DFT results

Task: estimate the HSE result for the Zr_Hf^0 defect (next to 5 S and 1 Se) in a sheet of Hf2ZrS3Se3 (27-atom cell).
Answer: electron affinity χ 4.9 eV